Computed values

compound & symmetry & case & functional & remark & result \\
\hline
reaction W(C6H6)* → W(cyclo[CCHCHCHCHCH])* + H* on Si-terminated tetragonal WSi2(112) & - & - & r²SCAN+rVV10//rev-vdW-DF2 & the same calculation in rev-vdW-DF2 missed its lab check & activation barrier relative to the adsorbed reactant 1.87 eV \\
wurtzite AlN(0001) capacitor with shorted IrAl(110) electrodes & - & 8 cation planes thick, CsCl-type IrAl strained to fit the film, abrupt single-domain model, polarized from bottom to top, with one N moved from the film's outermost layer into the electrode at the top interface, one per 83 Å², neutral cell & RPBE on r²SCAN+rVV10 geometries & not checked against measurements; the electrode is strained by up to 5.8% & ΔE for N transfer (film → electrode) 4.56 eV \\
an adlayer of TiCp on N/Ti-terminated TiN(100) & - & 1.34 nm² cell & rev-vdW-DF2 & at best metastable in rev-vdW-DF2 & φ (coverage 3.0 nm⁻²) 3.36 eV; φ (coverage 4.5 nm⁻²) 3.48 eV; mean atoms-in-molecules (Bader) net charge per adsorbate at 4.5 per square nanometre 0.22 e \\
gaseous SnF3 & - & name: tin trifluoride & binary-encounter-Bethe (BEB) theory on Hartree-Fock orbitals with an ωB97M-V threshold & not checked against measurements & energy of the electron-impact ionisation cross-section maximum 108 eV \\
InGaZnO₄ (amorphous, quench rate = 270 K/ps) & - & In atom (bonded to 5 O at 2.01 to 2.17 Å), melt-quench model no. 2, without defects & HSE06 on r²SCAN geometries & such values missed their lab check, which had only other elements; a learned potential made the glass; the sign means little, as η is near 1 & quadrupole coupling constant C_Q of ¹¹⁵In -193 MHz \\
a-InGaZnO (In:Ga:Zn = 2:1:3) & - & O atom (bonded to 1 In, 1 Ga and 1 Zn; 2.62 Å from the defect) at an O vacancy holding one H (charge -1; as H on metal; the missing O was bonded to 1 In, 2 Ga and 1 Zn; nearest metals Ga at 1.3 Å, In at 1.7 Å, Zn at 2.7 Å, Ga at 3.1 Å and Zn at 3.3 Å) & DFT (r2SCAN) & such values missed their lab check; a learned potential made the glass; metals trap two of the electrons, and in HSE06 such forms are almost never as stable as charge +1 & ¹⁷O quadrupolar coupling constant C_Q 4.64 MHz; ηQ 0.24 \\
decomposition of chemisorbed or physisorbed COH to surface-bound CO and H on Ni/Si-terminated NiSi(111) & - & - & harmonic transition-state theory on r²SCAN+rVV10//rev-vdW-DF2 & the same calculation in rev-vdW-DF2 missed its lab check on barriers & log10 k_fwd (s⁻¹) at 200 °C 8.9; log10 k_fwd (s⁻¹) at 300 °C 9.4; log10 k_fwd (s⁻¹) at 400 °C 9.9; log10 of the reverse rate constant in s⁻¹ at 300 °C, per site at unit coverages 0.5 \\
a free-standing (101) film of 8 cation layers cut from polar orthorhombic (Pca21) Hf0.5Zr0.5O2 & - & polar axis c, Hf and Zr in alternate planes, at +3% biaxial strain, with 1 × (OH⁻ added on the positive face and H⁺ added on the negative face) per 39 Å² cell & r²SCAN+rVV10 & not checked against measurements & total energy of the uncleaved crystal at matching strain relative to that of undeformed monoclinic bulk (space group P21/c) 102.6 meV per cation \\
Si(001)-(2×1)-H surface with SB steps (unrebonded) & - & reaction AsH3(g) + H* → AsH2* + H2(g) (exchange with a surface group; the two bonds swap partners) at a surface Si atom at a step's edge, 4.73 nm² supercell & transition-state theory on r²SCAN+rVV10 & not checked against measurements & log10 of the rate in s⁻¹ per unoccupied site for gas-phase reactant at 1 Torr crossing the barrier at 400 °C -10.8; log10 of the rate in s⁻¹ per unoccupied site for gas-phase reactant at 1 Torr crossing the barrier at 600 °C -7.6; log10 of the rate in s⁻¹ per unoccupied site for gas-phase reactant at 1 Torr crossing the barrier at 800 °C -5.5; log10 of the rate in s⁻¹ per unoccupied site for gas-phase reactant at 1 Torr crossing the barrier at 1000 °C -4.1; common logarithm of the rate constant in s⁻¹ for the adsorbed reactant to cross the barrier at 400 °C -2.7 \\
3-layer stack of InSe in AbbA BaaB AbbA stacking & - & stacking listed bottom to top, anions in uppercase & r²SCAN+rVV10 & not checked against measurements & computed electronic band gap 1.32 eV \\
cyclo[CH₂CH₂CH₂CH₂CH₂]* → cyclo[CH₂CH₂CH₂CH₂CH]* + H* on the Si-terminated (111) surface of CoSi₂ & - & - & harmonic transition-state theory on r²SCAN+rVV10//rev-vdW-DF2 & the same calculation in rev-vdW-DF2 missed its lab check on barriers & log10 k_fwd (s⁻¹) at 200 °C 3.4; log10 k_fwd (s⁻¹) at 300 °C 4.8; log10 k_fwd (s⁻¹) at 400 °C 5.9; log10 of the reverse rate constant in s⁻¹ at 300 °C, per site at unit coverages 2.0; log10 of the probability of reaction per surface impingement from the gas at 300 °C -7.6 \\
Al & Fm-3m & H trapped at a vacancy, H next to 3 Al, including the vacancy's formation, H taken from H2 gas & PBEsol on rescaled r²SCAN geometries & not checked against measurements & heat of solution without zero-point correction 1.01 eV; ZPE-corrected solution energy (ZPE from r2SCAN) 1.05 eV \\
a-InGaZnO (In:Ga:Zn = 1:1:4) & - & O atom (bonded to 4 Zn; to 3 Zn without the defect; 3.77 Å from the defect) at interstitial H (charge +1; as a hydroxyl; nearest metals Zn at 2.3 Å, Zn at 2.4 Å, Zn at 2.4 Å, Zn at 2.6 Å and Zn at 2.7 Å) & DFT (r2SCAN) & such values missed their lab check; a learned potential made the glass; includes a lasting rearrangement of the glass & ¹⁷O quadrupolar coupling constant C_Q 3.38 MHz; ηQ 0.62 \\
H at the (10-11)[1-210] symmetric tilt grain boundary in hcp Ru & - & one solute atom per 0.66 nm² & DFT (r2SCAN) & only its sign was checked against measurements & Rice-Wang embrittlement energy per solute atom, signed negative for embrittlers and positive for cohesion enhancers, solute at its lowest-energy site on either fracture surface -0.96 eV; change in work of separation per unit area (solute at its most stable site on either fracture surface) -0.23 J/m2 \\
HCl adsorbate on the clean (110) surface of molybdenum & - & molecularly adsorbed at 0.89 per nm² & r²SCAN+rVV10 & this method missed its lab check; at best metastable, as a reacted form is lower in r2SCAN+rVV10 & adsorption energy (negative if bound) -0.43 eV \\
a-Si₃N₄ slab terminated by NH₂ (4.3 nm⁻²) and NH (4.3 nm⁻²) & - & reaction N-H* + MoO2(acac)2 → N-MoO(OH)(acac)2* (MoO2(acac)2 = bis(acetylacetonato)dioxomolybdenum), 2.33 nm² periodic slab, gas held at 10 Pa & transition-state theory on optB88-vdW//r²SCAN+rVV10 & r2SCAN+rVV10 missed its lab check on sticking probabilities; its edge-sharing tetrahedra may be unusually reactive; one patch of a glass that a learned potential made; the product can fall back, so it assumes a further step that takes 1 s; the slab has a lower form; with estimated vibrations & log10(net TOF / s⁻¹) at 150 °C, without competing reactions -6.0; log10(net TOF / s⁻¹) at 250 °C, without competing reactions -7.8; log10(net TOF / s⁻¹) at 350 °C, without competing reactions -9.2; log10(net TOF / s⁻¹) at 450 °C, without competing reactions -10.1 \\
BaAl2Si2 & Cmcm & r2SCAN structure, axes a < c < b & HSE06 + Boltzmann transport with a constant mean free path & not checked against measurements & transverse orbital magnetoresistance Δρ/ρ at Bλ = 100 T nm (averaged over three axes) 3.3 %; transverse orbital magnetoresistance Δρ/ρ at Bλ = 1000 T nm (averaged over three axes) 96 %; longitudinal orbital MR ratio [ρ(B) − ρ(0)]/ρ(0) at Bℓ = 100 T nm, three-axis mean 1.2 %; longitudinal orbital MR ratio [ρ(B) − ρ(0)]/ρ(0) at Bℓ = 1000 T nm, three-axis mean 13 % \\
elementary step Al(CH₃)₂Cl* + RuCl₂(CO)₃* → Al(CH₃)₂Cl₂* + RuCl(CO)₃* on Al-terminated RuAl(100) & - & - & RPBE//rev-vdW-DF2 & close to its periodic image, so may depend on the cell's size; no saddle, as the path falls straight to the products & peak energy of the proposed reaction pathway with respect to the separately adsorbed reactants 0.45 eV \\
hydroxylated m-HfO₂(-111) with terminal and bridging OH coverages of 2.3 and 2.3 nm⁻² & - & surface Hf atom (bonded to 6 O, and to F of the adsorbate; 1.9 Å below the adsorbate-free surface's top heavy atom) beside intact adsorbed CHF3, areal coverage of 0.76 per square nanometer & PBEsol ΔSCF on r²SCAN+rVV10 geometries & its lab check passed, but had no case like this; less sure for a transition metal in a compound & XPS chemical shift of Hf 4f7/2 from the substrate component 0.24 eV \\
electron ionization of gaseous SiF₂(NH₃) with neutral loss of SiF₂ to leave NH₃⁺ and 2 free electrons & - & - & CCSD(T)//ωB97X-D3(BJ) & not checked against measurements & reaction threshold energy from thermochemistry at 0 K 10.75 eV \\
perovskite SrTiO3 with 4 Ca for Sr in 8 formula units & - & one quasi-random cell, (001) film clamped to the lattice of LaNiO3, space group Pm & DFT (PBEsol) & not checked against measurements; the perovskite cell's tilts and polarity may come from its cation order; for one orientation of the dopants & strain energy with respect to the stress-free structure 33.7 meV per formula unit \\
V_OH defect (one H inside an O vacancy) in a-In-Ga-Zn-O with In:Ga:Zn = 3:2:1 & - & mean over 5 sites with 2 In + 1 Ga + 1 Zn around the site, Fermi level at the conduction band minimum, against ½O2 and ½H2 & hybrid DFT (HSE06) & a learned potential made the glass; not checked against measurements & E^f (q = +1) 3.21 eV \\
e + BBr₂I → Br + BBrI+ + 2e (dissociative ionization, gas phase) & - & - & CCSD(T)//ωB97X-D3(BJ) & not checked against measurements & reaction threshold energy from thermochemistry at 0 K 11.08 eV \\
H⁺ release from [LaF(H₂O)₈]²⁺ yielding [LaF(OH)(H₂O)₆]⁺ + H₂O in water & - & - & PBE0-D3(BJ)/SMD//B3LYP-D4 with no outer waters and a literature proton hydration energy & the same calculation in ωB97M-V/SMD missed its lab check; the method's mean absolute error on like measurements is 4.1 log units & acidity constant pK_a at 25 °C 14.1 \\